{"formula": "ScV4Ru5", "sg": "#123", "xc": "r2SCAN", "formation energy [eV/atom]": -0.39}
{"formula": "CsTaS3", "sg": "Pnma", "xc": "r2SCAN+rVV10", "formation energy [eV/atom]": -1.37}
{"formula": "Cs5TlPb8", "sg": "R-3m", "xc": "r2SCAN", "formation energy [eV/atom]": -0.32}
{"formula": "Mg2As2O7·2H2O", "sg": "P21/c", "xc": "r2SCAN", "formation energy [eV/atom]": -1.71}
{"formula": "CuAu5Bi4", "sg": "I4", "xc": "r2SCAN", "formation energy [eV/atom]": 0.03}
{"formula": "Cs6NpO6", "sg": "#148", "xc": "r2SCAN+U", "formation energy [eV/atom]": -2.06}
{"formula": "Zn5Ga", "sg": "#38", "xc": "r2SCAN", "formation energy [eV/atom]": 0.05}
{"formula": "SbCl3", "sg": "Pnma", "observed": "formation enthalpy -0.99 eV/atom (298 K)", "xc": "r2SCAN+rVV10", "formation energy [eV/atom]": -1.10}
{"formula": "Ba2CaS3", "sg": "P-3m1", "xc": "r2SCAN+rVV10", "formation energy [eV/atom]": -2.42}
{"formula": "CaZn9Al2", "sg": "#141", "xc": "r2SCAN", "formation energy [eV/atom]": -0.16}
{"formula": "RbGd2F7", "sg": "#65", "xc": "r2SCAN", "formation energy [eV/atom]": -4.10}
{"formula": "LaZnIn5", "sg": "#123", "xc": "r2SCAN", "formation energy [eV/atom]": -0.33}
{"formula": "W2CoP3", "sg": "#12", "xc": "r2SCAN", "formation energy [eV/atom]": -0.40}
{"formula": "LiCrSnS4", "sg": "#74", "xc": "r2SCAN", "formation energy [eV/atom]": -0.98}
{"formula": "Sr6MgZn2", "sg": "#71", "xc": "r2SCAN", "formation energy [eV/atom]": -0.09}
{"formula": "Fe5Al6", "sg": "Immm", "xc": "r2SCAN", "formation energy [eV/atom]": -0.20}
{"formula": "Mg3Pd12Bi", "sg": "#123", "xc": "r2SCAN", "formation energy [eV/atom]": -0.41}
{"formula": "TiVMo4", "sg": "#12", "xc": "r2SCAN", "formation energy [eV/atom]": -0.13}
{"formula": "SrScMg2", "sg": "P4/mmm", "xc": "r2SCAN", "formation energy [eV/atom]": 0.00}
{"formula": "Ni3Te4", "sg": "#12", "xc": "r2SCAN", "formation energy [eV/atom]": -0.19}
{"formula": "Ta2V4In3C3", "sg": "#15", "xc": "r2SCAN", "formation energy [eV/atom]": -0.44}
{"formula": "LuCoO2", "sg": "R-3m", "xc": "r2SCAN+U", "formation energy [eV/atom]": -2.55}
{"formula": "La4CoNi3", "sg": "Pmm2", "xc": "r2SCAN", "formation energy [eV/atom]": -0.16}
{"formula": "NaSn4(PO4)3", "sg": "#161", "xc": "r2SCAN", "formation energy [eV/atom]": -2.07}